According to LDA, Sr7Mg [P-6m2] has a highest Γ-point phonon frequency of the simulation cell of 124.4 cm⁻¹ and a mixing enthalpy (reference states: Sr and Mg, both in space group P63/mmc) of 16.54 meV per atom.

According to PBE, K2AgGaF6 [Fm-3m] has a highest Γ-point phonon frequency of the simulation cell of 512.1 cm⁻¹.

At the PBE level, an isolated sheet of ZrF2 shows a highest Γ-point phonon frequency of the simulation cell of 501.1 cm⁻¹.

At the PBE level, SrPbTiSnO6 [R3m] shows a highest Γ-point phonon frequency of the simulation cell of 771.2 cm⁻¹.